DFT results

## Mo1 Ru1 Ta1 V1 in P4mm
DFT-r2SCAN results
E_form: -0.31 eV per atom